Simulation summary

Calculations on ReIr2Al4 [I41/amd] with revTPSS yield a calculated energy band gap of 0.00 eV. With r²SCAN, we obtain for V2WC3 [Immm] a volume per atom of 9.4 Å³ per atom. Calculations on Zr3Ni6Si2 [Im-3m] with r²SCAN yield a ρ of 7.55 g/cc, a ΔE vs. competing phases of 9 meV per atom, an atomization energy per atom of 5.62 eV atom⁻¹ and a density of states at the Fermi level of 0.78 per eV per atom. Calculations on calcium iridate [C2/m] with r²SCAN yield a formation energy per atom of -1.79 eV atom⁻¹. With GGA-PBEsol, we obtain for Ca4ScGa2AlO10 [P21/c] a ρ of 4.01 g/cc and a ΔE vs. competing phases of 20 meV per atom. Calculations on a (031)-oriented lead(II) oxide surface [Imma] with r²SCAN yield a specific surface energy of 0.23 J/m^2. With r2SCAN+rVV10, we obtain for CdZn2Be2S5 [P21] a ρ of 3.87 g/cc, a ΔE vs. competing phases of 25 meV per atom and an atomization energy per atom of 3.80 eV atom⁻¹. Calculations on indium borate [P63/m] with r²SCAN yield a net magnetization of 0.00 Bohr magnetons per atom. With the study of adsorption in HSE06 (starting from r2SCAN's structures), we obtain for a (001)-oriented ScSiSb surface [P4/nmm] an energy of oxygen adsorption with the Heyd–Scuseria–Ernzerhof (HSE06) functional of -1.00 eV. Calculations on ordered Hf1.5Zr0.5O3 [Cmm2] with r²SCAN yield a formation energy per atom of -3.34 eV atom⁻¹. With r²SCAN, we obtain for LaAl44Si15 [P4/m] a ρ of 3.06 g/cc, a ΔE vs. competing phases of 190 meV per atom, an atomization energy per atom of 3.71 eV atom⁻¹ and a density of states at the Fermi level of 0.39 per eV per atom. Calculations on Mg15RuS16 [Im-3m] with r2SCAN+rVV10 yield a formation energy per atom of -1.58 eV atom⁻¹. Calculations on Co8Ga [I4/mmm] with r²SCAN yield a shear modulus of 90 GPa and a Young's modulus (Y) of 234 GPa. With r2SCANh, we obtain for K15MgIn15SnO32 [Cm] a net magnetization of 0.00 Bohr magnetons per atom. Calculations on a (113)-oriented LaNi3Ge3 surface [C2/m] with r²SCAN yield an adsorption energy of the undissociated H2O molecule with the r²SCAN meta-GGA of -0.82 eV. Calculations on a (001)-oriented Li8Th3ZrTe12 surface [P2] with the study of adsorption in HSE06 (starting from r2SCAN's structures) yield an E_ads of CO (HSE06) of -0.30 eV. With r²SCAN, we obtain for TaIr4Ge [Cmmm] a ρ of 17.94 g/cc, an atomization energy per atom of 7.20 eV atom⁻¹ and a density of states at the Fermi level of 0.321 per eV per atom. With r2SCAN, with faces that a learned potential relaxed and DFT didn't, we obtain for Ta3W2In [P4/nmm] a nanoparticle formation energy ΔE_f at a size of 5 nm, using slab models relaxed only with a machine-learned interatomic potential of 0.254 eV atom⁻¹. Calculations on In2SiO5 [C2/c] with the study of doping limits (r2SCAN+rVV10, against HSE06's band edges) yield a p-type Fermi level limit above E_v of 1.06 eV and an n-type doping limit below the conduction band minimum of -1.27 eV. Calculations on the (10-13) surface of NiCu2Be3 [P-3m1] (no spin) with r²SCAN yield a work function Φ of 4.85 eV. Calculations on Sc2CuAs [Cmcm] with r²SCAN (remark: the magnetic order is undecided) yield a largest atomic magnetic moment of 0.07 μB, a net magnetization of 0.04 T, a modulus of the electron spin polarization P(E_F) of 1 % and an E(lowest non-FM order) − E(FM) of 0.0 meV per magnetic atom. Calculations on a (001)-oriented silicon diarsenide surface [Pnma] with r²SCAN yield a specific surface energy of 0.05 J/m^2. Calculations on barium indium tantalate [Fm-3m] with r²SCAN yield a shear modulus of 89 GPa and a Young's modulus (Y) of 226 GPa. Calculations on Rb7Cu5Nb4O4Te12 [P42/mcm] with HSE yield a calculated energy band gap of 1.37 eV.